[RPBE] 3-atom antimony nucleus on the clean TiC(100) surface, lowest-energy isomer identified, without surface reaction (remark: the same calculation in r2SCAN+rVV10 missed its lab check): island binding energy per atom with respect to well-separated adatoms (> 0 if bound) = 0.49 eV, E_detach (one atom to an isolated adatom) = 0.45 eV, Eb = (E_slab + n E_atom − E_cluster/slab)/n = 2.51 eV
[r²SCAN+rVV10] a 2-atom In cluster on bare CoSi2(111), ending in a Si-Co-Si trilayer, lowest form found, unreacted with the surface (remark: this method missed its lab check): island binding energy per atom with respect to well-separated adatoms (> 0 if bound) = -0.10 eV, E_detach (one atom to an isolated adatom) = -0.21 eV, Eb = (E_slab + n E_atom − E_cluster/slab)/n = 3.36 eV
[HSE06+D3(BJ)//r²SCAN+rVV10] 6-atom bismuth nucleus on the clean GaAs(110) surface, lowest-energy isomer identified, without surface reaction (remark: the same calculation in r2SCAN+rVV10 missed its lab check): island binding energy per atom with respect to well-separated adatoms (> 0 if bound) = 0.88 eV, Eb = (E_slab + n E_atom − E_cluster/slab)/n = 2.90 eV, binding energy relative to separate adsorbed clusters of 4 and 2 atoms (positive if bound) = 1.15 eV
[GGA-PBEsol] cluster of 6 rhodium atoms on the (101) face of α-cristobalite SiO2 bearing 4.9 NH2 groups per square nanometer, lowest-energy isomer identified, without surface reaction (remark: the same calculation in r2SCAN+rVV10 missed its lab check; may include a change of the surface itself; the program warned about an electronic state; the surface is metastable, as it has a lower form): island binding energy per atom with respect to well-separated adatoms (> 0 if bound) = 1.05 eV, E_detach (one atom to an isolated adatom) = 1.16 eV, energy per metal atom referenced to the bulk phase of the metal = 2.64 eV, Eb = (E_slab + n E_atom − E_cluster/slab)/n = 4.04 eV
[r²SCAN+rVV10] Ta_3 cluster on monolayer MoSe2, lowest-energy isomer identified, without surface reaction (remark: this method missed its lab check; rests on an intact structure that is metastable against reacting with the surface): island binding energy per atom with respect to well-separated adatoms (> 0 if bound) = 2.07 eV, energy per metal atom referenced to the bulk phase of the metal = 3.73 eV, Eb = (E_slab + n E_atom − E_cluster/slab)/n = 4.58 eV
[r²SCAN+rVV10] a 4-atom In cluster on Ir(111), lowest form found, unreacted with the surface (remark: this method missed its lab check; a larger cell may hold a lower, longer shape): island binding energy per atom with respect to well-separated adatoms (> 0 if bound) = 0.08 eV, E_detach (one atom to an isolated adatom) = 0.12 eV, Eb = (E_slab + n E_atom − E_cluster/slab)/n = 3.75 eV, binding energy relative to separate adsorbed clusters of 2 and 2 atoms (positive if bound) = 0.21 eV
[GGA-PBEsol] Mo4 cluster adsorbed on graphene, lowest-energy isomer identified, without surface reaction (remark: the same calculation in r2SCAN+rVV10 missed its lab check): island binding energy per atom with respect to well-separated adatoms (> 0 if bound) = 2.94 eV
[rev-vdW-DF2] Rh_2/CH3–Si(111) (one CH3 on each top-layer Si atom), lowest-energy isomer identified, without surface reaction (remark: the same calculation in r2SCAN+rVV10 missed its lab check; may include a change of the surface itself; an atom lies within the surface; the lowest form lies wholly beneath the top layer): island binding energy per atom with respect to well-separated adatoms (> 0 if bound) = 0.35 eV, E_detach (one atom to an isolated adatom) = 0.69 eV, energy per metal atom referenced to the bulk phase of the metal = 0.86 eV, Eb = (E_slab + n E_atom − E_cluster/slab)/n = 5.26 eV